| Crystal | Symmetry | Case | Method | Result |
|---|---|---|---|---|
| Hg2BiBr | R-3m | at 4 GPa | r2SCAN | DOS near EF (about ±0.2 eV) 0.410 states/eV per atom; avg. Fermi velocity vF 6.815 10⁵ m/s |
| MgSn2ZnO4 | Imm2 | at 3 GPa | r2SCAN+rVV10 | electron effective mass m* 0.57 m₀ |
| In2GaAlO6 | Cm | +3% biaxial strain in (001), no Poisson relaxation | PBE | average nearest-neighbor distance 1.951 angstrom; min. Ga–1NN distance 1.957 angstrom; maximum first-shell Ga–neighbour separation r_max 2.273 angstrom |
| Pb3GaPO7 | P6_3mc | - | MACE-MPA-0 (machine-learned potential) | average volume per atom 17.4 Å³/atom |
| Zr2HfCN2 | P3m1 | - | PBE | average volume per atom 12.3 Å³/atom |
| PbSi9 | R3m | - | PBE | average volume per atom 22.1 Å³/atom |
| Sr2BiNbO6 | I4/m | - | mBJ | calculated lowest direct band-gap energy E_dir 2.668 eV |
| LaSc3N4 | Cmmm | - | r2SCAN | average volume per atom 13.2 Å³/atom |